{"compound": "Cu3AsSe3S", "space_group": "R3m", "system": "at 2 GPa", "method": "HSE12s", "electronic density of states near the Fermi level (within about 0.2 eV) [states/eV per atom]": 0.106}
{"compound": "AlNi₆As", "space_group": "P4/mmm, tetragonal", "method": "DFT (PBEsol)", "electronic density of states near the Fermi level (within about 0.2 eV) [states/eV per atom]": 0.680, "Voigt–Reuss–Hill shear modulus [GPa]": 94.15, "modulus of elasticity (Hill average) [GPa]": 245.8, "elastic stiffness constant C11 [GPa]": 297.6, "elastic stiffness constant C12 [GPa]": 171.7, "elastic stiffness constant C13 [GPa]": 165.0}
{"compound": "Sn₃PdAu₄", "space_group": "Pmm2, orthorhombic", "method": "DFT-LDA", "remark": "doubtful: it relaxed to a cell whose proportions differ from the given one's by over 8%", "electronic density of states near the Fermi level (within about 0.2 eV) [states/eV per atom]": 0.408}
{"compound": "VNb3CN3", "space_group": "P3m1", "method": "HSE06 hybrid DFT", "electronic density of states near the Fermi level (within about 0.2 eV) [states/eV per atom]": 0.278}
{"compound": "HgCa₂NSb", "space_group": "P4/mmm, tetragonal", "method": "r2SCAN meta-GGA", "electronic density of states near the Fermi level (within about 0.2 eV) [states/eV per atom]": 0.248}
{"compound": "Zr3TaN", "space_group": "Pm-3m", "system": "on the lattice of Ti3TaN", "method": "SG4", "electronic density of states near the Fermi level (within about 0.2 eV) [states/eV per atom]": 0.481}
{"compound": "GaTi₂", "space_group": "P6̄2m, hexagonal", "method": "HSE06 hybrid DFT", "electronic density of states near the Fermi level (within about 0.2 eV) [states/eV per atom]": 0.424}
{"compound": "W₂Mo", "space_group": "Cmme, orthorhombic", "system": "on the lattice of TaW2", "method": "BLYP", "electronic density of states near the Fermi level (within about 0.2 eV) [states/eV per atom]": 0.573}
{"compound": "HfY₂C₃", "space_group": "I4/mmm, tetragonal", "method": "rMS-RPBEl", "electronic density of states near the Fermi level (within about 0.2 eV) [states/eV per atom]": 0.610}
{"compound": "SrIr2B2", "space_group": "Fddd", "method": "rMS-RPBEl", "electronic density of states near the Fermi level (within about 0.2 eV) [states/eV per atom]": 0.171}
{"compound": "Mn2OsSn", "space_group": "F-43m", "method": "DFT-LDA", "remark": "doubtful", "electronic density of states near the Fermi level (within about 0.2 eV) [states/eV per atom]": 0.474, "mean magnitude of the group velocity on the Fermi surface [10⁵ m/s]": 2.452, "spin polarization near the Fermi level [%]": 83.09, "highest spin magnetic moment among all atomic sites [μB]": 2.678}
{"compound": "Sr2AuAg", "space_group": "P4/mmm", "method": "HSE06 hybrid DFT", "electronic density of states near the Fermi level (within about 0.2 eV) [states/eV per atom]": 0.703, "mean magnitude of the group velocity on the Fermi surface [10⁵ m/s]": 5.613, "Voigt–Reuss–Hill shear modulus [GPa]": 15.69, "modulus of elasticity (Hill average) [GPa]": 40.11, "elastic stiffness constant C11 [GPa]": 55.68, "elastic stiffness constant C12 [GPa]": 17.62}